DFT results

r2SCAN+rVV10 gives an F atom (bonded to Hf; one of 2 alike) of intact adsorbed HfF4 on amorphous Si2N2O with 1.7 NH2, 3.4 OH and 3.4 NH per nm² (coverage 0.85 per nm²) (remark: one small patch, and a learned potential made the glass; the surface is metastable, as it has a lower form) a bond length d(F-Hf) of 1.91 Å and a z − z(top heavy atom of the adsorbate-free surface) of 2.3 Å.